First-principles data

We ran RPBE on B diffusion along the Σ7 (21-30)[0001] symmetric tilt grain boundary in hcp Ru (remark: the same calculation in r2SCAN missed its lab check) and found that its activation energy for migration of interstitial B along [0001] is 1.06 eV and its activation energy for migration of interstitial B along [4-510] is 2.12 eV. When B diffusion along the Σ5 (001) twist grain boundary in bcc W is calculated with RPBE (remark: the same calculation in r2SCAN missed its lab check), the activation energy for migration of interstitial B along [310] is 2.01 eV and the activation energy for migration of interstitial B along [-130] is 1.99 eV.